First-principles data

Formula, Symmetry, Theory, Remark, Result
Mo3S5Te, "Cm, monoclinic", r²SCAN+D3(BJ), -, Mo–neighbour distance averaged over the 6 closest atoms 2.454 Å
VMoWS4, "Cm, monoclinic", DFT-r2SCAN, not the ground state, Mo–neighbour distance averaged over the 6 closest atoms 2.485 Å; W–neighbour distance averaged over the 6 closest atoms 2.473 Å
MoWS6, "C2/m, monoclinic", DFT-r2SCAN, -, Mo–neighbour distance averaged over the 6 closest atoms 2.375 Å; W–neighbour distance averaged over the 6 closest atoms 2.364 Å